1. Cs2NaCrF6 in Fm-3m: PBEsol+DMFT largest lasting magnetic moment of any d shell in the paramagnetic regime 2.932 μ_B, largest unscreened (instantaneous) d-shell local moment 3.014 μ_B
2. Zr4AlN3 in P63/mmc, oxygen on the nitrogen site (O_N) (site 1 of 2), 1 in 18: r2SCAN meta-GGA density of electronic states g(E) within roughly 0.4 eV on either side of the Fermi level 0.291 states/eV per atom
3. SrRu2O6 in P-31m, (10-11) slab, 6.8 Å film: r2SCAN meta-GGA surface energy 0.65 J m-2
4. Fr2Se in Fm-3m, (1 1 0) slab, 11.9 Å film: HSE06 hybrid DFT mean nearest-neighbor separation 3.625 Å, slab thickness between the outermost nuclei 9.244 Å, min. internuclear distance 3.581 Å
5. TaNbWSi6 in Fmm2, neutral tungsten on the silicon site (W_Si) (next to 1 Nb, 5 Si, 3 Ta and 1 W), 27-atom cell, from the pure elements: DFT (PBEsol) defect formation enthalpy ΔHf 2.92 eV
6. SnPt3S8, neutral tin on the platinum site (Sn_Pt) (site 1 of 2) in a sheet, 36-atom cell, from the pure elements: vdW-DF-cx (remark: doubtful: it includes the strain energy of another functional's geometry) defect formation enthalpy ΔHf -0.49 eV
7. Pt3TeS4Se, nanosheet: HSE06 hybrid DFT lattice constant a 6.274 Å, vertical distance between the top and bottom atoms 2.713 Å
8. Cr3Rh7 in C2/m: MACE-MPA-0 (machine-learned potential) (remark: not the ground state) K0 231 GPa
9. Y2ZrN3 in P-3m1: PET-OMat-S (machine-learned potential) GH 132.5 GPa, VRH-averaged elastic modulus E 319.4 GPa, C11 352.8 GPa, C12 91.34 GPa, C13 95.38 GPa, C33 356.2 GPa
10. Hf5Ti2C7 in P-1, O substituting for C (site 2 of 4), 1 in 14: r2SCAN meta-GGA energy of substitution -4.34 eV
11. Sc2TiVO6 in R3, hafnium on the scandium site (Hf_Sc) (site 2 of 2), 25% Hf: SCAN (remark: not the ground state) total spin moment per cell 7 μ_B, largest single-site spin moment (m_max) 2.439 μ_B
12. Zr3MnAl3Si2 in P-62m, (10-10) surface, 22.7 Å film: r2SCAN meta-GGA work function 3.62 eV
13. NaLiMnI2Br2 in C2: PBE0-1/3 computed energy band gap 5.85 eV
14. Ba2CaRuFe2O9 in P-3m1: r2SCAN+SOC magnetic moment 0.78 Bohr magnetons per atom
15. Hf5AlPb2 in I4/mcm, (1 0 1) slab, 12.3 Å film: DFT (PBEsol) surface energy 1.71 J m-2
16. Li2PtAl in F-43m, (110) surface, 10.6 Å film: r2SCAN+SOC density of electronic states g(E) within roughly 0.2 eV on either side of the Fermi level 0.330 states/eV per atom
17. WCoPt2 in I4/mmm, (1 0 0) slab, 7.5 Å film: HSE03 computed energy band gap 0.00 eV
18. MgY2HfO6 in R3: GW (G0W0 from r2SCAN) computed widest band gap in the vicinity of the Fermi level 6.571 eV, computed HOMO-LUMO energy gap ΔEHL 6.571 eV
19. Pu2Ni2Sn in P4/mbm: DFT (PBEsol) (remark: not the ground state) lattice constant a 7.018 Å, unit cell dimension c 3.814 Å, density 12.80 g cm⁻³, mean nearest-neighbor separation 2.647 Å, min. internuclear distance 2.466 Å
20. Mg4IrRhGe2 in P-6m2, (11-20) slab, 4.3 Å film: r2SCAN meta-GGA density of electronic states g(E) within roughly 0.2 eV on either side of the Fermi level 0.690 states/eV per atom
21. Nb10Si6C in P-31m, neutral niobium vacancy (V_Nb) (site 2 of 3), 34-atom cell: HSE06 hybrid DFT density of electronic states g(E) within roughly 0.4 eV on either side of the Fermi level 0.359 states/eV per atom
22. Mn3Rh, (111) film, about 8 Å thick: HSEsol work function 4.95 eV
23. LaH2I in R-3m, nanosheet, 2 layers: HSE06+D3 average electron effective mass 1.05 mₑ
24. LaAg4Sn in F-43m: rSCAN density of electronic states g(E) within roughly 0.4 eV on either side of the Fermi level 0.500 states/eV per atom